DFT results

According to PBEsol, Ca2ZnO3 [Immm, no. 71] has an E_f of -2.45 eV atom⁻¹.
At the mBEEF level, B4P2AsSb [P3m1, no. 156] shows an E_f of -0.06 eV atom⁻¹.
At the HSE06 level, Li2HfZn2In [I4/mmm, no. 139] shows an E_f of -0.19 eV atom⁻¹.
According to r2SCAN, InGa3Al2P6 [C222, no. 21] has an E_f of -0.56 eV atom⁻¹.
At the r2SCAN level, Rb2TeCl2Br4 [I4/m, no. 87] shows an E_f of -1.37 eV atom⁻¹.
According to HSE06, ordered TaNbGe0.5Si0.5 [P4mm, no. 99] has an E_f of -0.47 eV atom⁻¹.
According to HSE06, In5GaAs2P4 [C2] has an E_f of -0.36 eV atom⁻¹.
At the PBEsol level, Pb5C2Ge3 [Cm, no. 8] shows an E_f of 0.84 eV atom⁻¹.